compound & symmetry & system & functional & result \\
\hline
NbWTe4 & P-6m2 & - & r²SCAN+rVV10 & computed band gap 0.00 eV \\
SrCaNCl & R3m, #160 & under biaxial strain of +3.6% in the (0001) plane & r²SCAN & mean electronic relative permittivity 4.269 \\
Cd$_{2}$HfSnO$_{6}$ & R3, #146 & - & HSE06@PBE & computed smallest direct gap 3.200 eV \\
BaBiNiO$_{4}$ & Pnma, #62 & - & r²SCAN & computed gap between filled and empty bands at the mesh's k-points, which can be wider than the band gap (0 if under 0.1 eV) 1.26 eV \\